## alpha-cristobalite SiO2 (101) surface carrying 4.9 × 10¹⁴ single silanols/cm², band of the bend of OH bonded to Si (mixed with the Si-O stretch of OH bonded to Si; motion of the slab's own bonds; 2 modes per cell) at the reacting site before the step O-H* + SiMe3(NMe2) → O-SiMe3* + HNMe2, simulation cell of 1.6 nm²
rev-vdW-DF2 results
remark: not checked against measurements
IR band intensity per simulation cell (electric field along the surface normal): 15 km/mol